formula; system; method; remark; result
amorphous SiO2 dried to 1.4 free OH per nm², with strained Si atoms exposed; (dimethylamino)trimethylsilane adsorbed, lateral cell area: 1.45 nm²; r2SCAN+rVV10; "one patch of a glass that a learned potential made; the slab has a lower form"; "minimum interatomic distance between N of the adsorbed molecule and Si of the substrate surface 1.94 Å; maximum Si-N bond elongation upon adsorption 7 %; Bader net charge of the adsorbate 0.09 e"
clean β-Ga2O3(010); ligand transfer O* + MoF6 → O-MoF5* + F*, which hands F to a top Ga atom (originally bonded to 3 O), lateral cell area of 1.37 nm²; RPBE//r2SCAN+rVV10; "not checked against measurements; a surface atom is also pulled from its site; the surface is metastable, as it has a lower form"; reactant adsorption energy before reaction (negative means binding) -1.13 eV
wurtzite Al0.67Sc0.33N with Ga on 16.7% of the cation sites; (0001) film at -3% biaxial strain, one quasi-random Al24Sc16Ga8N48 cell, single domain; r2SCAN+rVV10; not checked against measurements; "elastic stiffness constant C11 332 GPa; elastic stiffness constant C12 170 GPa; elastic stiffness constant C13 139 GPa; elastic stiffness constant C33 300 GPa; elastic stiffness constant C44 74 GPa"
amorphous In-Ga-Zn oxide (In:Ga:Zn = 5:1:3); "In atom (bonded to 6 O; 3.63 Å from the defect) at an O vacancy (charge 0; the missing O was bonded to 1 Ga and 2 Zn; nearest metals Ga at 1.6 Å, Zn at 1.7 Å, Zn at 1.7 Å, Zn at 3.0 Å and Zn at 3.2 Å)"; r2SCAN; "not checked against measurements; a learned potential made the glass; with the core hole its sign may differ"; "initial-state contribution to the In 1s binding energy shift from the average over In atoms in the defect-free film -0.12 eV; In 1s BE shift (initial state only, same atom, defective minus pristine) -0.04 eV"